monoclinic SiSe2 (P2_1/c, #14), Si_Se defect, reduced coordinates (0.49, 0.19, 0.73), position 4e
functional: r2SCAN+rVV10 with HSE06 band edges
(+/2+) thermodynamic transition level above the valence band edge: 0.06 eV
(+/2+) thermodynamic transition level below the conduction band edge: 3.18 eV
(0/+) thermodynamic transition level above the valence band edge: 0.95 eV
(0/+) thermodynamic transition level below the conduction band edge: 2.29 eV
(−/0) thermodynamic transition level above the valence band edge: 2.07 eV
(−/0) thermodynamic transition level below the conduction band edge: 1.17 eV

AlNb0.35Ta0.65O4 (C2/m, #12), randomly mixed alloy
functional: r²SCAN
average volume per atom: 11.8 Å³ per atom